compound & symmetry & case & theory & remark & result \\
\hline
GaAgSr$_{2}$ & Amm2 & - & MACE-MPA-0 (machine-learned potential) & doubtful: it relaxed to a cell whose proportions differ from the given one's by over 8%; without LO-TO splitting & highest Γ-point phonon frequency 134 cm^-1 \\
PtMg$_{2}$Sr(0 0 1) surface & Cmcm & t$_{film}$ = 12.2 Å & r2SCAN+SOC & - & density of states within about 0.2 eV of the Fermi energy 0.503 states/eV per atom \\
imiterite HgAg$_{2}$S$_{2}$(0 1 0) surface & - & t$_{film}$ = 15.7 Å & r²SCAN & - & electron affinity χ 4.8 eV \\
cubic perovskite TlMgF$_{3}$ & - & neutral vacant Tl site (VTl), 40-atom simulation cell & HLE16 & doubtful & total spin moment m$_{s}$ of the cell 0.413 μ_B; highest spin magnetic moment among all atomic sites 0.073 μ_B \\
beta-FeSO$_{4}$ & - & - & PBEsol & - & calculated energy separation between the highest filled and lowest empty states 0.066 eV \\
Pt4AuCu & P4/mmm & - & PBEsol & - & B$_{0}$ 244 GPa \\
ZnCdGe$_{2}$O$_{6}$ & C2/c & - & r²SCAN & - & separation of the closest pair of atoms 1.736 angstrom \\
ZrCu$_{2}$S$_{3}$ & P2$_{1}$/m & two-dimensional crystal, 2L & r2SCAN+D3(BJ) & doubtful: the cells may differ in a second way, such as a distortion that only some of them made, so their differences needn't come from the stated change & VBM depth below vacuum 5.3 eV \\
AuNiTaTi & P4mm & - & HISS & - & calculated band-gap energy 0.0 eV \\
La$_{2}$SrP(11$\bar{2}$0) surface & R3m & t$_{film}$ = 6.1 Å & HISS & - & calculated band-gap energy 0.0 eV \\
VBaAs$_{2}$O$_{8}$ & C2/m & - & PBEsol & without LO-TO splitting & highest Γ-point phonon frequency 882 cm^-1 \\
RuNb$_{2}$Zr$_{2}$ & R3m & - & MS-PBEl & doubtful: it includes the strain energy of another functional's geometry & formation energy per atom -0.1 eV/atom \\